## β-tridymite silicon dioxide, +2.4% [11-20] uniaxial strain
non-SCC DFTB (tight binding) results
E_strain: 4.408 meV atom⁻¹
applied uniaxial stress (σ > 0 for tension): 3.643 GPa

## Ga1 K1 Se2 (I-42d), (001) in-plane biaxial strain of +0.8%
PBEsol results
E_strain: 0.571 meV atom⁻¹
mean in-plane stress σ_∥ (positive = tensile): 0.445 GPa

## Ti2HfCN2 (P3m1), +2% biaxial strain in the (0001) plane
SevenNet-l3i5 (machine-learned potential) results
E_strain: 12.17 meV atom⁻¹
mean in-plane stress σ_∥ (positive = tensile): 9.056 GPa

## C2 Si1 Zr1 (P6₃mc), (0001) in-plane biaxial strain of -2%
PET-OMAD-S (machine-learned potential) results
E_strain: 9.507 meV atom⁻¹
mean in-plane stress σ_∥ (positive = tensile): -6.037 GPa